{"compound": "Sc6Rh2In(110) slab", "space_group": "#71", "method": "r²SCAN", "E_surf [J m⁻²]": 1.32}